{"compound": "Ag2 Cd1 S3 Si1 Te1", "space_group": "Cm, no. 8", "method": "HSE", "calculated bandgap [eV]": 1.5}